| crystal | symmetry | case | theory | remark | result |
|---|---|---|---|---|---|
| ZnTiO3 | Pna21 | - | r²SCAN | doubtful | average electron effective mass 1.88 m_0 |
| (1 0 0) Ag$_3$PS$_4$ surface | Pmn2$_1$, No. 31 | 3.8-Å-thick slab | PBEsol | - | ⟨d$_{NN}$⟩ 2.163 Å; slab thickness d between the centres of the outermost atoms 3.503 Å; minimum distance between any two atoms 2.001 Å |
| Hg$_2$ZnTe$_3$ | Imm2, No. 44 | - | PET-OMat-S (machine-learned potential) | - | bulk elastic modulus 35 GPa |
| Ta$_2$Nb$_4$N$_3$ | C2/m, No. 12 | - | PET-OMAD-S (machine-learned potential) | - | v$_t$ (polycrystal) 3.178 km s⁻¹; Debye temperature from elastic constants 447.6 K |
| Na$_5$InSe$_4$ | P2$_1$/m, No. 11 | - | HSE06@PBE | - | computed band-gap energy 2.3 eV |
| MoSi$_2$C$_3$ | P3m1, No. 156 | - | PBE | - | average DOS within approximately ±0.4 eV of the Fermi level 0.341 states/eV per atom; Hill-averaged shear modulus G$_H$ 125.0 GPa; VRH Young's modulus 313.5 GPa; elastic stiffness constant C$_{11}$ 413.5 GPa; elastic stiffness constant C$_{12}$ 122.1 GPa; elastic stiffness constant C$_{13}$ 96.97 GPa |
| Pb3Sn2GeP6 | P31m | - | PBE+D3(BJ) | - | computed band-gap energy 0.4 eV |
| HfTiS$_4$ | P2/m, No. 10 | nanosheet, 1 layer thick | LDA | - | VBM depth below vacuum 6.2 eV |
| (0001) Au$_2$Ag surface | P$\bar{3}$m1, No. 164 | 14.1-Å-thick slab | PBEsol | - | specific surface energy 0.9 J/m^2 |
| B2NP | R3m | (11-20) surface, 8.7 Å film | PBE | - | specific surface energy 0.4 J/m^2 |
| Ba$_3$SnRu$_2$O$_9$ | P$\bar{3}$m1, No. 164 | - | SevenNet-0 (machine-learned potential) | - | bulk elastic modulus 137 GPa |
| (0 0 1) BiS$_2$ surface | C2/m, No. 12 | 22.0-Å-thick slab | TPSS | - | VBM depth below vacuum 4.9 eV |
| (1 1 0) zinc blende AlP surface | F$\bar{4}$3m, No. 216 | 9.7-Å-thick slab | PET-OMAD-S (machine-learned potential) | - | specific surface energy 1.0 J/m^2 |
| Ga$_4$AsP$_3$ | P$\bar{4}$3m, No. 215 | - | WC | - | mean atomic volume 21 A^3/atom |
| Ti$_6$AlTlN$_2$ | Fm$\bar{3}$m, No. 225 | neutral thallium vacancy, 40 atoms/cell | PBE | doubtful: the average over energy may be far from the value at the Fermi level itself, and can even change the other way | average DOS within approximately ±0.4 eV of the Fermi level 0.949 states/eV per atom |
| (1 1 0) NbC surface | F$\bar{4}$3m, No. 216 | 6.8-Å-thick slab | PW91 | - | average DOS within approximately ±0.2 eV of the Fermi level 0.325 states/eV per atom |
| MgTiO$_3$ | - | (0001)-oriented slab, thickness ~9 Å, Sr replacing the outermost Mg atoms | HSE03 | - | computed band-gap energy 3.2 eV |
| BaCaMoWO$_8$ | I$\bar{4}$, No. 82 | - | PET-OMat-S (machine-learned potential) | - | bulk elastic modulus 61 GPa |
| (0 1 0) Ge$_2$BiSbTe$_5$ surface | Cm, No. 8 | 12.3-Å-thick slab | PBE | - | computed lowest direct band-gap energy E$_{dir}$ 0.659 eV |
| Ti$_4$CN | I$\bar{4}$m2, No. 119 | oxygen replacing nitrogen, 1 out of 5 | TPSS | - | average DOS within approximately ±0.4 eV of the Fermi level 0.578 states/eV per atom |
| (1 1 0) PtNiSi$_2$ surface | P4mm, No. 99 | 9.2-Å-thick slab | vdW-DF2 | doubtful: it includes the strain energy of another functional's geometry | specific surface energy 0.2 J/m^2 |
| Ti$_2$HfCN$_2$ | Imm2, No. 44 | - | PBEsol | - | mean atomic volume 10 A^3/atom |
| InGaSb$_2$ | P3m1, No. 156 | - | PET-OMAD-S+D3(BJ) (machine-learned potential) | - | mean atomic volume 30 A^3/atom |
| (10$\bar{1}$0) wurtzite HgS surface | - | 14.7-Å-thick slab | PBE | - | ⟨d$_{NN}$⟩ 2.540 Å; slab thickness d between the centres of the outermost atoms 12.65 Å; minimum distance between any two atoms 2.456 Å |
| (11$\bar{2}$0) Zn$_2$SSe surface | R3m, No. 160 | 5.8-Å-thick slab | HSE06@PBE | - | computed lowest direct band-gap energy E$_{dir}$ 3.254 eV |
| PdNi | Pmmn | - | PBE | - | mean atomic volume 13 A^3/atom |
| zinc-blende HgSe | F-43m | (110) surface, 6.7 Å film | PBE | - | specific surface energy 0.2 J/m^2 |
| A15 Nb$_3$Pb | - | neutral lead vacancy, Pb-rich environment, 32 atoms per supercell | r²SCAN | - | formation energy E$_f$ 3.8 eV |
| (11$\bar{2}$0) InGaAlAs$_3$ surface | P3m1, No. 156 | 6.2-Å-thick slab | HSEsol | - | electron affinity χ 4.7 eV |
| MoW$_2$O$_9$ | Cmmm, No. 65 | - | PBE | doubtful: the cell and its end members may not have kept one structure | E$_{mix}$ (ref. WO$_3$ and MoO$_3$, both P6/mmm) 0.963 meV per atom |
| 2H-SiC | P6$_3$mc, No. 186 | neutral silicon vacancy, C-rich environment, 48 atoms per supercell | r²SCAN | doubtful: it includes the strain energy of another functional's geometry | formation energy E$_f$ 7.4 eV |
| orthorhombic GeS | - | nanosheet, number of layers: 2 | rev-vdW-DF2 | - | cleavage energy E$_{cl}$ 0.5 J/m^2 |